With r²SCAN+rVV10, we obtain for a neutral P-on-Rh antisite (PRh) in CoRhCaP2 [No. 119] (supercell of 25 atoms) a density of states within about 0.4 eV of the Fermi level of 0.422 states/eV per atom, a spin polarisation near the Fermi level of 3.92 %, a net spin moment of the cell of 5.239 μB and a largest spin moment on one atom of 1.130 μB.
With PBEsol+DMFT, we obtain for a neutral missing N atom (VN) in Ti6NO [No. 148] (supercell of 32 atoms) a largest lasting moment of a d shell in the paramagnet of 0.111 μB and a largest instantaneous moment of a d shell of 1.649 μB.